First-principles data

## Zr3SnO8 [I-42m]
mBEEF results
remark: doubtful: the cell and its end members may not have kept one structure
E_mix (ref. ZrO2 and SnO2, both P42/nmc): -5.265 meV per atom